DFT results

## NbCoPtAl (space group No. 22)
r2SCAN meta-GGA results
S-wave velocity of the polycrystalline material: 2.465 km s⁻¹
θ_D from the mean sound velocity: 337.4 K

## RhAgAuZn3 (space group No. 139)
PET-OMAD-S (machine-learned potential) results
S-wave velocity of the polycrystalline material: 1.886 km s⁻¹
θ_D from the mean sound velocity: 259.4 K

## Pu4SbP3 (space group No. 221)
PET-OMat-S (machine-learned potential) results
S-wave velocity of the polycrystalline material: 2.091 km s⁻¹
θ_D from the mean sound velocity: 236.7 K

## Pt5Te (space group No. 12)
r2SCAN meta-GGA results
S-wave velocity of the polycrystalline material: 1.173 km s⁻¹
θ_D from the mean sound velocity: 156.4 K

## Cd6Zn4Se2Te5S3 (space group Pm)
MACE-MPA-0 (machine-learned potential) results
S-wave velocity of the polycrystalline material: 1.752 km s⁻¹
θ_D from the mean sound velocity: 189.7 K

## SrSO2 (space group Aea2)
DFT (PBEsol) results
S-wave velocity of the polycrystalline material: 2.085 km s⁻¹
θ_D from the mean sound velocity: 277.7 K

## Lu4SeS3 (space group No. 221)
r2SCAN meta-GGA results
S-wave velocity of the polycrystalline material: 2.213 km s⁻¹
θ_D from the mean sound velocity: 271.8 K

## La3CePt16In4 (space group P-43m)
MACE-MPA-0 (machine-learned potential) results
S-wave velocity of the polycrystalline material: 1.841 km s⁻¹
θ_D from the mean sound velocity: 229.9 K

## MnFeAl (space group No. 129)
DFT (PBEsol) results
S-wave velocity of the polycrystalline material: 4.094 km s⁻¹
θ_D from the mean sound velocity: 600.6 K

## Cs4PdPtTe4 (space group C2/m)
PET-OMAD-S (machine-learned potential) results
S-wave velocity of the polycrystalline material: 1.112 km s⁻¹
θ_D from the mean sound velocity: 111.6 K

## Ta8HfVB12 (space group C2/m)
SevenNet-0 (machine-learned potential) results
S-wave velocity of the polycrystalline material: 2.668 km s⁻¹
θ_D from the mean sound velocity: 404.1 K

## MnPt4CoNi3 (space group Imm2)
SevenNet-0 (machine-learned potential) results
S-wave velocity of the polycrystalline material: 1.925 km s⁻¹
θ_D from the mean sound velocity: 272.9 K